Simulation summary

## SnZr4C2As (P-6m2)
AM05 results
ΔHf: -0.97 eV/atom

## Sn2Ti6O (Fm-3m)
DFT (PBEsol) results
ΔHf: -0.89 eV/atom

## Ga2Rh3Sr (P6/mmm)
rev-vdW-DF2 results
ΔHf: -0.57 eV/atom

## Ti2NbC2N (P3m1)
r2SCAN meta-GGA results
ΔHf: -1.19 eV/atom

## VHf3C4 (I4/mmm)
DFT (PBEsol) results
ΔHf: -0.77 eV/atom

## A15 Nb3Si (Pm-3n)
OFR2 results
ΔHf: -0.39 eV/atom

## GeSeS (P2/m)
r2SCAN+SOC results
remark: doubtful: it includes the strain energy of another functional's geometry
ΔHf: -0.20 eV/atom

## CrZr5 (Cmmm)
DFT (PBEsol) results
remark: doubtful: it relaxed to a cell whose proportions differ from the given one's by over 8%
ΔHf: 0.11 eV/atom

## Ag2Zn4La (I4/mmm)
HSE06 hybrid DFT results
remark: doubtful: it includes the strain energy of another functional's geometry
ΔHf: -0.25 eV/atom

## ZnSiAsP (I212121)
SOGGA results
remark: doubtful: it includes the strain energy of another functional's geometry
ΔHf: -0.20 eV/atom

## Mg2ZrRh4Ge (P4/mmm)
OFR2 results
ΔHf: -0.69 eV/atom

## ZnTiMg (P4/nmm)
HSE06 hybrid DFT results
ΔHf: -0.08 eV/atom

## GaIn3TeSeS2 (Pm)
optB88-vdW results
ΔHf: -0.53 eV/atom

## Al2ZnPdSr (I4mm)
DFT (PBEsol) results
ΔHf: -0.50 eV/atom

## HfTiNbN3 (I4mm)
DFT (PBEsol) results
ΔHf: -1.65 eV/atom

## La2LiCuZn4 (Amm2)
PET-MAD-S 1.6 (machine-learned potential) results
ΔHf: -0.30 eV/atom

## ZnAgPtPd (I4/mmm)
SevenNet-0 (machine-learned potential) results
ΔHf: -0.34 eV/atom

## GaClBr2 (P1)
PET-MAD-S 1.6+D3(BJ) (machine-learned potential) results
ΔHf: -1.18 eV/atom

## SnCa2GeSe4 (P2/m)
DFT-LDA results
ΔHf: -1.16 eV/atom

## Mg5ZnS3Se3 (R3)
PET-OMat-S+D3(BJ) (machine-learned potential) results
ΔHf: -1.24 eV/atom

## Sn2CaSb (P4/mmm)
DFT-LDA results
ΔHf: -0.49 eV/atom

## AgK2CsO2 (I4/mmm)
HSE06 hybrid DFT results
ΔHf: -0.91 eV/atom

## AlGaIn3Sb5 (R3m)
OFR2 results
remark: doubtful: it includes the strain energy of another functional's geometry
ΔHf: -0.17 eV/atom

## Na2CsP (Pmmn)
PBEsol+D3(BJ) results
ΔHf: -0.41 eV/atom

## Al2AgRu2Ti (Cmmm)
PET-OMAD-S (machine-learned potential) results
ΔHf: -0.49 eV/atom

## Cu3GaY2O6 (C2/m)
DFT (PBEsol) results
remark: doubtful: it relaxed to a cell whose proportions differ from the given one's by over 8%
ΔHf: -2.05 eV/atom

## Ca2SrSiCl2 (Immm)
rVV10 results
ΔHf: -1.53 eV/atom

## AlGa2MgBa (I-4m2)
optPBE-vdW results
ΔHf: -0.42 eV/atom

## HgAg2SiS2Se2 (C2)
DFT (PBEsol) results
ΔHf: -0.29 eV/atom

## TiW3N4 (Pm)
AM05 results
remark: doubtful: it includes the strain energy of another functional's geometry
ΔHf: -0.67 eV/atom

## Zn4S2SeTe (I-42m)
r2SCAN+rVV10 results
ΔHf: -0.81 eV/atom

## half-Heusler IrHfAs
SCAN+rVV10 results
ΔHf: -1.08 eV/atom